First-principles data

Task: estimate the vdW-DF3-opt1 result for LiSr2NSe in P4/mmm.
Answer: volume 21.1 Å³ per atom

Q: What does r2SCAN give for In2Ga2PAs3 in R3m (+3% biaxial strain in the (10-10) plane)?
A: The volume is 26.0 Å³ per atom.